Formula	Symmetry	Case	Functional	Remark	Result
CuCl(110)	-	vacancy left by removing a top Cu atom (originally bonded to 3 Cl) and 1 Cl, 1.60 nm² cell	ωB97M-V//r2SCAN+rVV10	not checked against measurements; the whole slab distorted, so it may not be the real surface	change in energy once the other metal atoms can change sites -0.16 eV
tetragonal TiAlN₂	I4₁/amd, tetragonal	Oᵢ diffusion, at rest O takes a site of N and pushes that atom out, in the slowest direction, along [001]	r2SCAN + harmonic transition-state theory	not checked against measurements; most of the impurity would be trapped at vacancies, so a measured diffusivity would be lower	log10 diffusivity (m²/s, T = 100 °C) -41.2; log10 diffusivity (m²/s, T = 400 °C) -25.7; log10 diffusivity (m²/s, T = 800 °C) -18.5; Arrhenius activation energy Ea of diffusion at 400 °C 2.58 eV; log₁₀ of the diffusivity prefactor in m²/s at 400 °C -6.3
hexagonal SiC	P6₃mc, hexagonal	hydrogen interstitial at an a-type edge dislocation threading along [0001], polytype 4H, 1/3⟨11-20⟩(1-100) slip system, ξ = [0001], minimum-energy core among those found, linear defect density of 1 per 10.1 Å	DFT (r2SCAN)	this method missed its lab check in Si; may not be converged with the cell's size; a better reconstructed core would probably bind less	defect–dislocation interaction energy, attraction counted as positive, Fermi energy 0.69 eV above the valence band edge 3.29 eV; defect–dislocation interaction energy, attraction counted as positive, Fermi energy 1.38 eV above the valence band edge 4.02 eV
amorphous In-Ga-Zn oxide (In:Ga:Zn = 1:1:2)	-	Ga atom (bonded to 4 O; 3.59 Å from the defect) at an O vacancy holding one H (charge +1; as H on metal; the missing O was bonded to 2 In and 2 Zn; nearest metals Zn at 1.9 Å, In at 2.1 Å, In at 2.5 Å, Zn at 3.0 Å and Ga at 3.4 Å)	LAK on r2SCAN geometries	such values missed their lab check; a learned potential made the glass	nuclear quadrupole coupling constant C_Q of ⁷¹Ga -10.5 MHz
aqueous Si–N cleavage of the Si(OH)₃-NH₂ cluster model of SiN_x with water as the reactant and HF as the promoter	-	3 added explicit waters, c(etchant) = 1 mol/L, associative path instead of the lowest path located	DLPNO-CCSD(T)/CBS//B3LYP-D4 plus ωB97M-V/SMD solvation	this method missed its lab check; ωB97M-V's Si-N barriers are far below those from measured etch rates	free energy of activation ΔG_act (25 °C, max. rise from reactants or any prior minimum) 62.8 kJ mol⁻¹
the gas-phase dissociation Ir(CO)(CNMe)⁻ → Ir(CO) + CNMe⁻ (as loosely held pieces)	-	CNMe: methyl isocyanide	ωB97M-V//ωB97X-D3(BJ)	not checked against measurements; unsure, as CCSD(T) disagrees	dissociation energy at 0 K 3.55 eV
anatase TiO2 with 1 N for O and 1 F for O in 16 formula units	-	lowest arrangement found, stress-free	DFT (PBEsol)	the same calculation in r2SCAN+rVV10 missed its lab check; these methods wrongly put other TiO2 phases below rutile	energy difference ΔE relative to the rutile structure -57.5 meV per formula unit
amorphous In-Zn oxide (In:Zn = 1:1)	-	O atom (bonded to 1 In and 3 Zn; 3.14 Å from the defect) at interstitial H (charge +1; as a hydroxyl; nearest metals Zn at 2.3 Å, Zn at 2.5 Å, In at 2.6 Å, Zn at 2.9 Å and In at 2.9 Å)	HSE06 on r2SCAN geometries	such values missed their lab check; a learned potential made the glass	¹⁷O C_Q -1.94 MHz
Ru (hcp) bicrystal with a (11-21) symmetric tilt boundary, rotation axis [1-100]	-	-	RPBE	not checked against measurements	interfacial work of separation 5.20 J/m²
the gas-phase dissociative electron attachment e⁻ + Sn(GeH3)Cl3 → Sn(GeH3)Cl2 + Cl⁻	-	-	r2SCAN-D4//ωB97X-D3(BJ)	not checked against measurements	thermochemical onset at 0 K 0.04 eV
stack of α-In2Se3-type Ga2Se3 (fourfold side up), α-In2Se3-type Ga2Se3 (fourfold side down) and α-In2Se3-type Ga2Se3 (fourfold side up) (bottom to top) in AcBbA BcCaB CbAaC stacking	-	registry given bottom first, anions in caps	HSE06 on r2SCAN+rVV10 geometries	not checked against measurements	calculated band-gap energy 1.60 eV
gaseous HfBr(NMe2)3⁻	-	doublet, anion of: bromotris(dimethylamido)hafnium	ωB97X-D3(BJ)	the ion is at best metastable	widest angle at hafnium between two Hf–N bonds 131 deg